DFT results

1. La$_{2}$YZnTe$_{5}$ (#36): r2SCAN+rVV10 number of electrons in occupied 5s states per Te atom 1.7, occupied Te 5s band center relative to the Fermi level -12.35 eV, number of electrons in occupied 5p states per Te atom 4.6, occupied Te 5p band center relative to the Fermi level -3.88 eV
2. CoCrTe$_{4}$ (#10): r2SCAN+rVV10 mean atoms-in-molecules (AIM) basin volume for Co 12.1 Å^3, mean atoms-in-molecules (AIM) basin volume for Cr 12.0 Å^3, mean atoms-in-molecules (AIM) basin volume for Te 30.4 Å^3
3. Sr$_{6}$AgZn$_{5}$ (#65): r2SCAN 450 nm reflectance 53 %, 550 nm reflectance 56 %, 633 nm reflectance 54 %, 650 nm reflectance 55 %
4. IrBe$_{2}$ (#63): r2SCAN 450 nm reflectance 46 %, 550 nm reflectance 46 %, 633 nm reflectance 47 %, 650 nm reflectance 48 %
5. Hf3CuGa3 (C2/m): r2SCAN Hf 5d contribution to N(E$_{F}$) in states per eV per Hf atom 1.11, Cu 3d contribution to N(E$_{F}$) in states per eV per Cu atom 0.19, Ga 4s contribution to N(E$_{F}$) in states per eV per Ga atom 0.012, Ga 4p contribution to N(E$_{F}$) in states per eV per Ga atom 0.20
6. Y$_{7}$Rh$_{2}$S$_{2}$ (#44): r2SCAN spectral position of the reflectivity minimum 460 nm, reflectance at the local minimum of the reflection spectrum 35 %
7. AgZn$_{7}$Al$_{12}$ (#148): r2SCAN free-carrier plasma frequency 6.95 eV, Fermi velocity v$_{F}$ (rms) 9.01 ×10⁵ m/s, electrical resistivity times electron MFP 9.83 ×10⁻¹⁶ Ω m², minimum plasma energy ħω_p 6.37 eV, maximum plasma energy ħω_p 7.23 eV, ρ$_{0λ}$ along the best axis 9.32 ×10⁻¹⁶ Ω m²
8. Sr$_{3}$CaNi (#11): r2SCAN electronic density of states at the Fermi level N(E$_{F}$) 0.71 per eV per atom
9. ZrCuGe$_{2}$ (#129): r2SCAN electric field gradient V$_{zz}$ at Zr -0.12 ×10²¹ V/m², asymmetry parameter of the electric field gradient at Zr 0.00, absolute value of eQV_zz/h at the zirconium nucleus 0.494 MHz, highest nuclear quadrupole resonance frequency of zirconium 0.148 MHz, electric field gradient V$_{zz}$ at Cu 0.98 ×10²¹ V/m², asymmetry parameter of the electric field gradient at Cu 0.00
10. LiBaGe$_{2}$ (#62): r2SCAN electronic density of states at the Fermi level N(E$_{F}$) 0.22 per eV per atom
11. Cs$_{2}$CrPu$_{3}$O$_{12}$ (#12): r2SCAN+U mean atoms-in-molecules (AIM) basin volume for Cs 38.2 Å^3, mean atoms-in-molecules (AIM) basin volume for Cr 7.5 Å^3, mean atoms-in-molecules (AIM) basin volume for Pu 13.9 Å^3, mean atoms-in-molecules (AIM) basin volume for O 15.2 Å^3
12. SrBiSb$_{2}$ (#123): r2SCAN+rVV10 ε$_{2}$^inter(0.5 eV) 75, ε$_{2}$^inter(0.75 eV) 58, ε$_{2}$^inter(1 eV) 49, ε$_{2}$^inter(1.25 eV) 39, ε$_{2}$^inter(1.5 eV) 33, ε$_{2}$^inter(2 eV) 14